Simulation summary

Compound; Symmetry; System; Theory; Remark; Result
CdSc2ZrO; P4/mmm, #123; constrained to the MgSc2ZrO lattice; HISS; -; lowest optical phonon frequency at Γ (imaginary shown as negative) 127.8 cm-1
Au2InAg2Sb; P-4m2, #115; -; DFT-PBEsol; -; lowest optical phonon frequency at Γ (imaginary shown as negative) 37.30 cm-1
V5Cr; P4/mmm, #123; constrained to the Ta5Cr lattice; DFT-PBEsol; doubtful; lowest optical phonon frequency at Γ (imaginary shown as negative) 38.14 cm-1
Mg2NaAlTe4; I-42m, #121; -; PET-OMAD-S (machine-learned potential); -; lowest optical phonon frequency at Γ (imaginary shown as negative) 36.45 cm-1
Pb6SSe5; C2/m; -1% biaxial strain in the (100) plane; DFT-PBEsol; -; lowest optical phonon frequency at Γ (imaginary shown as negative) 43.29 cm-1
MoGaSb; I4mm, #107; -; PET-OMAD-S (machine-learned potential); -; lowest optical phonon frequency at Γ (imaginary shown as negative) 165.4 cm-1
inverse Heusler Mn2RuSn; F-43m; -; DFT-PBEsol; doubtful; lowest optical phonon frequency at Γ (imaginary shown as negative) 204.5 cm-1
CuGaW2O6; R3, #146; under biaxial strain of +0.8% in the (0001) plane; DFT-PBEsol; -; lowest optical phonon frequency at Γ (imaginary shown as negative) -178.2 cm-1
Ge2Bi2S5; P-3m1, #164; -; DFT (LDA); -; lowest optical phonon frequency at Γ (imaginary shown as negative) -63.48 cm-1
La2Ge2Se; R-3m, #166; pressurized to 8 GPa; PET-OMAD-S (machine-learned potential); -; lowest optical phonon frequency at Γ (imaginary shown as negative) 103.5 cm-1
HfTi2N2; Immm, #71; pressurized to 10 GPa; HISS; -; lowest optical phonon frequency at Γ (imaginary shown as negative) 163.7 cm-1
CsRbCl2; P4/mmm, #123; -; DFT-PBEsol; -; "lowest optical phonon frequency at Γ (imaginary shown as negative) 43.32 cm-1; average high-frequency dielectric constant 2.870; n_∞ (orientational average) 1.694; linear birefringence (e-ray index minus o-ray index) -0.002"
CsHg4P2As; P4/mmm; -; DFT (r2SCAN); -; lowest optical phonon frequency at Γ (imaginary shown as negative) -35.26 cm-1
Ta2Mo3; I4/mmm, #139; -; hybrid DFT (HSE06); -; lowest optical phonon frequency at Γ (imaginary shown as negative) 84.06 cm-1
BaSrAl4O8; P-31m, #162; -; MACE-MPA-0 (machine-learned potential); -; lowest optical phonon frequency at Γ (imaginary shown as negative) 85.47 cm-1
FeNi4; Immm; +3% biaxial strain in the (100) plane, other dimensions held; PET-OMat-S (machine-learned potential); -; lowest optical phonon frequency at Γ (imaginary shown as negative) 106.9 cm-1